r2SCAN+rVV10 with HSE06 band edges run on CuAu(101)/rock salt-structured MgO(001) finished: electron Schottky barrier = 4.21 eV
r2SCAN+rVV10 with HSE06 band edges run on Pd(001) on Al2O3(0001) (corundum structure) finished: electron Schottky barrier = 5.55 eV
r2SCAN+rVV10 with HSE06 band edges run on face-centered cubic Pt(100)/PbFCl-type LaSF(001) contact (remark: this method failed a lab check: a barrier's change between two metals on one substrate) finished: electron Schottky barrier = 0.0236 eV, hole Schottky barrier = 2.33 eV
r2SCAN+rVV10 with HSE06 band edges run on Fm-3m TiN(100) on P4/nmm AcOCl(001) (remark: this method failed a lab check: a barrier's change between two metals on one substrate) finished: electron Schottky barrier = 0.712 eV, hole Schottky barrier = 4.98 eV